Simulation summary

- Cd8O2SeS5 in Pm, No. 6: SevenNet-l3i5+D3(BJ) (machine-learned potential) shear modulus (Hill average) 13.88 GPa, Young's modulus (Hill average) 38.85 GPa, highest zone-centre vibration of the computed cell 385.3 cm⁻¹, energy of mixing from Cd4OS3 and Cd4OSe3 in the Pmn21 structure -0.201 meV/atom, Poisson's ratio (Hill average) 0.399, longitudinal speed of sound in a polycrystal 3.970 km/s
- La2Fe3CoAs2N2 in Cm, No. 8: GGA-PBEsol mean distance from Co to its nearest neighbour 1.787 Å, mean distance from Fe to its nearest neighbour 1.757 Å
- AgInSe2 in R-3m, No. 166, Pt_Ag, on 1 of 7 sublattice sites: HSE06 density of states within about 0.4 eV of the Fermi level 0.228 states/eV per atom
- SrHfO3 in Cmcm, In substituting for Sr (4-fold site), 1 in 8: GGA-PBEsol net spin moment of the cell 1 μB, largest spin moment on one atom 0.254 μB
- rock-salt ScSe in Fm-3m, Na substituting for Sc, 1 in 16: PET-MAD-S 1.6 (machine-learned potential) substitution energy 0.13 eV
- θ-TaN in P-6m2, (11-20) surface, 5.9 Å film: r²SCAN work function 4.54 eV; vs measured: TaN (phase not stated): work function 4.3 eV (film, approximate, gate metal)
- NiAlP in F-43m, (110) surface, 7.7 Å film: r²SCAN mean distance to the nearest neighbour 2.320 Å, distance between the film's outermost nuclei 5.881 Å, shortest distance between two atoms 2.260 Å
- Hf3SnO8 in P2, Zr substituting for Hf (site 1 of 3), 1 in 6: r²SCAN lattice constant a 4.894 Å, lattice constant b 5.725 Å, lattice constant c 5.220 Å, mean distance from the doped site to its 6 nearest neighbours 2.112 Å, change in volume per atom 0.232 %
- Sc3VRu4 in P4/mmm, No. 123: rev-vdW-DF2 density of states within about 0.4 eV of the Fermi level 0.620 states/eV per atom
- TaPt in Pmma, No. 51: v2-sregTM density of states within about 0.4 eV of the Fermi level 0.557 states/eV per atom
- IrCo in P-3m1, No. 164, (10-11) face, 6.6 Å thin film: GGA-PBEsol surface energy 3.10 J/m2
- ordered Cs0.25Rb0.75GdSe2 in R-3m, No. 166: GGA-PBEsol net moment 1.75 μB/atom
- Ti3Zr2C2N3 in C2/m, No. 12, (100) face, 17.9 Å thin film: GGA-PBEsol density of states within about 0.2 eV of the Fermi level 0.365 states/eV per atom
- V3WAl2C2 in P3m1, No. 156, Nb_V (site 3 of 3), on 1 of 12 sublattice sites: r²SCAN density of states within about 0.4 eV of the Fermi level 0.542 states/eV per atom
- NbPt2 in Immm, No. 71, Pb_Pt, on 1 of 18 sublattice sites: HSE06 density of states within about 0.4 eV of the Fermi level 0.383 states/eV per atom
- Nb6C3N in R3, P substituting for C (site 1 of 3), 1 in 12: HSE06 density of states within about 0.4 eV of the Fermi level 0.345 states/eV per atom
- Hf2SiAsTe2, Hf_Te^{0} in a sheet, relative to the pure elements, supercell of 54 atoms: HSE06 (remark: doubtful: it includes the strain energy of another functional's geometry) defect formation energy 5.26 eV
- Au7Ag2 in P-31m, No. 162, (0001) face, 14.2 Å thin film: r2SCAN+D4+SOC (remark: doubtful: it includes the strain energy of another functional's geometry) surface energy 1.08 J/m2
- Fe4Pt3Ni in P4/mmm, (110) surface, 9.4 Å film: r²SCAN density of states within about 0.2 eV of the Fermi level 0.733 states/eV per atom, spin polarisation near the Fermi level -56.29 %, largest spin moment on one atom 3.406 μB
- La3NbO7 in Cmcm, No. 63, v_Nb^{0}, simulation box of 44 atoms: SOGGA net spin moment of the cell 4.998 μB, largest spin moment on one atom 0.647 μB
- rock-salt GaTe, Si_Ga, on 1 of 27 sublattice sites: r2SCAN+SOC (remark: doubtful: it includes the strain energy of another functional's geometry) substitution energy 1.08 eV
- MgYPdAg in F-43m, (110) surface, 7.2 Å film: v2-sregTM work function 3.58 eV
- RbHg2F5 in Immm, No. 71, v_Hg^{0}, relative to the pure elements, supercell of 32 atoms: GGA-PBEsol defect formation energy 4.04 eV
- MgPb2Sn2Se5 in Imm2, No. 44, v_Se^{0} (next to 4 Pb and 2 Sn), relative to the pure elements, supercell of 30 atoms: PET-MAD-S 1.6 (machine-learned potential) defect formation energy 2.51 eV